DFT results

- Al4Se3S3 [Cm, No. 8], uniaxially strained by -1% along [001]: r²SCAN+D3(BJ) strain energy per atom 0.725 meV per atom, uniaxial stress (tension positive) -1.101 GPa
- HfZr2 [P6/mmm], -1% biaxial strain in the (0001) plane: SevenNet-l3i5 (machine-learned potential) strain energy per atom 3.063 meV per atom, mean in-plane normal stress in the tension-positive convention -2.177 GPa
- AcHgO6I [P312, No. 149], under biaxial strain of -1.5% in the (0001) plane: r2SCAN meta-GGA strain energy per atom 4.734 meV per atom, mean in-plane normal stress in the tension-positive convention -3.222 GPa
- B20 PtAl, under biaxial strain of -0.8% in the (111) plane: EAM (force field) strain energy per atom 0.654 meV per atom, mean in-plane normal stress in the tension-positive convention -0.895 GPa